First-principles data

* Ba2H3At (P-3m1): HSE06 calculated band gap 3.1 eV
* ScCo3Si7 (R-3c): r2SCAN calculated band gap 0.0 eV
* Mg3Cu5 (P4/mmm): r2SCAN calculated band gap 0.0 eV
* Mg2InWO6 (P1): HSE06 calculated band gap 1.3 eV
* SrYAgSn (F-43m): HSE06 calculated band gap 0.0 eV
* Cs2In2Bi2O (C2/m): r2SCAN+rVV10 calculated band gap 0.6 eV
* Cs3Tl3GeBr8 (R-3m): HSE06 calculated band gap 3.8 eV
* K2Cu2OsO6 (R-3m): HSE06 calculated band gap 0.6 eV